{"compound": "Ag4Al3", "space_group": "C2/m", "system": "(110) surface, 8.3 Å film", "method": "PET-OMat-S (machine-learned potential)", "surface energy per unit area [J/m^2]": 0.86}
{"compound": "ZrCuGa (010) surface", "space_group": "Pnma", "system": "8.3 Å thin film", "method": "MACE-MPA-0 (machine-learned potential)", "surface energy per unit area [J/m^2]": 1.62}